DFT results

[optB88-vdW] W₅Ta (Cmmm, #65): density of states within about 0.2 eV of the Fermi energy = 0.387 states/eV per atom
[MS2] CuO (F-43m, #216), +2.4% uniaxial deformation along [110], cell otherwise fixed: density of states within about 0.2 eV of the Fermi energy = 1.175 states/eV per atom, ⟨vF⟩ = 2.798 10⁵ m/s
[HSE12s] PdZrGeSi (Pmn2₁, #31): density of states within about 0.2 eV of the Fermi energy = 0.176 states/eV per atom
[r²SCAN] PdRhTi₄ (P4/mmm, #123), -3% biaxial strain parallel to (001): density of states within about 0.2 eV of the Fermi energy = 0.583 states/eV per atom, E_strained − E_unstrained = 12.95 meV per atom, mean in-plane stress σ∥ (positive = tensile) = -3.831 GPa
[r2SCAN+rVV10] HfTiMoNi (F-43m): density of states within about 0.2 eV of the Fermi energy = 0.472 states/eV per atom, ⟨vF⟩ = 3.519 10⁵ m/s
[HSE06+D3(BJ)] SnVS₂Te₂ (P3m1, #156): density of states within about 0.2 eV of the Fermi energy = 0.168 states/eV per atom, spin polarisation near the Fermi level = 44.30 %, maximum atom-resolved spin moment = 1.860 μ_B
[mTASK] Cu2PbCl6 (R3): density of states within about 0.2 eV of the Fermi energy = 0.609 states/eV per atom
[AM05] AgPtTi₄ (P4/mmm, #123): density of states within about 0.2 eV of the Fermi energy = 0.603 states/eV per atom
[r2SCAN+SOC] WV₄Hf (F-43m, #216): density of states within about 0.2 eV of the Fermi energy = 1.358 states/eV per atom
[revTPSS] AgCu₄Sr (F-43m, #216), with the lattice vectors of SrPd₄Ag: density of states within about 0.2 eV of the Fermi energy = 0.531 states/eV per atom
[DFT-LDA] Al3Ga (Pm-3m): density of states within about 0.2 eV of the Fermi energy = 0.386 states/eV per atom, ⟨vF⟩ = 12.47 10⁵ m/s
[r²SCAN] GaIn₂As₂Sb (P3m1, #156), uniaxial strain ε = -1.6% along [0001]: density of states within about 0.2 eV of the Fermi energy = 0.047 states/eV per atom, E_strained − E_unstrained = 2.250 meV per atom, stress along the uniaxial loading direction (positive for tension) = -1.558 GPa
[rev-vdW-DF2] Os₂YLaGe₂Si₄ (Amm2, #38): density of states within about 0.2 eV of the Fermi energy = 0.380 states/eV per atom
[r2SCAN+rVV10] NbHf₃C₂N₂ (P-6m2, #187), with the lattice vectors of Hf₃ZrC₂N₂: density of states within about 0.2 eV of the Fermi energy = 0.233 states/eV per atom
[AM05] ScMg₆Ca (P-6m2, #187): density of states within about 0.2 eV of the Fermi energy = 0.810 states/eV per atom
[HSE] PdPtCl6 (R-3): density of states within about 0.2 eV of the Fermi energy = 0.652 states/eV per atom
[vdW-DF3-opt1] In₂Ni₃Te₂ (R-3m, #166): density of states within about 0.2 eV of the Fermi energy = 0.529 states/eV per atom
[r2SCAN+SOC] GaAg₃La (I4mm, #107): density of states within about 0.2 eV of the Fermi energy = 0.660 states/eV per atom
[HSE] MoRuTi₂C₄ (P2/m, #10): density of states within about 0.2 eV of the Fermi energy = 0.179 states/eV per atom
[r²SCAN] SnZr₂ (I4/mmm, #139): density of states within about 0.2 eV of the Fermi energy = 0.532 states/eV per atom, ⟨vF⟩ = 2.975 10⁵ m/s, polycrystalline shear modulus in the Voigt-Reuss-Hill approximation = 53.56 GPa, E_VRH = 138.2 GPa, C11 = 152.1 GPa, C12 = 109.7 GPa
[HSE] RhCoTa (C2/m, #12), -1.5% biaxial strain parallel to (001): density of states within about 0.2 eV of the Fermi energy = 0.403 states/eV per atom, E_strained − E_unstrained = 9.619 meV per atom, mean in-plane stress σ∥ (positive = tensile) = -7.622 GPa
[r²SCAN] GaZn₃Ti₂ (Pmm2, #25): density of states within about 0.2 eV of the Fermi energy = 0.539 states/eV per atom, free-carrier plasma energy averaged over all directions = 3.041 eV, ρ0λ averaged over transport directions = 17.36 10⁻¹⁶ Ω m²
[rMS-RPBEl] Ag₂As (P4/nmm, #129): density of states within about 0.2 eV of the Fermi energy = 0.402 states/eV per atom
[DFT-LDA] AlIn₃Se₆ (R3, #146), -0.75% biaxial strain parallel to (0001): density of states within about 0.2 eV of the Fermi energy = 0.119 states/eV per atom
[SCAN+rVV10] damiaoite (In₂Pt), uniaxial strain ε = +1.5% along [110]: density of states within about 0.2 eV of the Fermi energy = 0.358 states/eV per atom, ⟨vF⟩ = 11.78 10⁵ m/s, E_strained − E_unstrained = 1.572 meV per atom, stress along the uniaxial loading direction (positive for tension) = 2.095 GPa
[rev-vdW-DF2] Ti₃W₂Ta₄ (P-3m1, #164): density of states within about 0.2 eV of the Fermi energy = 1.460 states/eV per atom
[r²SCAN] Mo₂V₃ (R-3m, #166), uniaxial strain ε = -0.75% along [0001]: density of states within about 0.2 eV of the Fermi energy = 0.860 states/eV per atom, E_strained − E_unstrained = 0.482 meV per atom, stress along the uniaxial loading direction (positive for tension) = -1.021 GPa
[GGA-PBEsol] Ti2TaW5 (C2/m): density of states within about 0.2 eV of the Fermi energy = 0.946 states/eV per atom
[WC] VNb₂TaN₄ (Pmm2, #25): density of states within about 0.2 eV of the Fermi energy = 0.104 states/eV per atom
[GGA-PBEsol] SrLi2PtPb (I4mm): density of states within about 0.2 eV of the Fermi energy = 0.399 states/eV per atom, polycrystalline shear modulus in the Voigt-Reuss-Hill approximation = 19.62 GPa, E_VRH = 50.23 GPa, C11 = 52.77 GPa, C12 = 29.35 GPa, C13 = 31.10 GPa
[PBEsol+SOC] MgSr2Zn (P4/mmm): density of states within about 0.2 eV of the Fermi energy = 0.717 states/eV per atom, ⟨vF⟩ = 4.036 10⁵ m/s
[GGA-PBEsol] GaPt₂CaSi (I4mm, #107): density of states within about 0.2 eV of the Fermi energy = 0.500 states/eV per atom, free-carrier plasma energy averaged over all directions = 4.571 eV, in-plane Drude plasma frequency = 4.480 eV, Drude plasma energy ħω_p along the c axis = 4.746 eV, ρ0λ averaged over transport directions = 14.15 10⁻¹⁶ Ω m², resistivity–mean free path product in the basal plane = 13.45 10⁻¹⁶ Ω m²